First-principles data

Calculations on Ba3Sc4O9 [R-3] with DFT (r2SCAN) yield a total (electronic + ionic) dielectric constant of 25.6.

With DFT (r2SCAN), we obtain for Sn3GeO8 [P-4m2] (at 5 GPa) a total (electronic + ionic) dielectric constant of 12.2.

With DFT (r2SCAN), we obtain for Sc2ZnSiO6 [R3] a total (electronic + ionic) dielectric constant of 18.4.

Experiment gives unstrained SiC (phase not stated) a static permittivity of 9.7 (substrate material). With DFT (PBEsol), we obtain for 8H-SiC (-3% strain applied along the [1-100] axis) a total (electronic + ionic) dielectric constant of 10.5.